Calculated properties

With r²SCAN+rVV10, we obtain for one CO molecule on free-standing monolayer h-BN with a six-atom hole (one ring) whose 6 rim atoms each carry one H (at the transition state for passing through) a distance of its centre of mass from the sheet's mid-plane of 0.13 Å, a lateral distance of its centre of mass from the defect's centre of 0.12 Å, an acute angle between the line from the molecule's O to its C and the sheet's normal of 28 degrees, a Bader charge of the molecule of -0.04 e, a shortest distance from the molecule's O to the sheet's H of 2.08 Å and a shortest distance from the molecule's C to the sheet's H of 2.25 Å. With r²SCAN+rVV10, we obtain for one H2 molecule on free-standing graphene with a single C vacancy (physisorbed) (remark: the molecule can also react with the sheet) a distance of its centre of mass from the sheet's mid-plane of 3.05 Å, a lateral distance of its centre of mass from the defect's centre of 0.14 Å, an acute angle between the molecule's axis and the sheet's normal of 14 degrees, a Bader charge of the molecule of 0.00 e, a shortest distance from the molecule's H to the sheet's C of 3.00 Å and a H-H bond length in the molecule of 0.744 Å.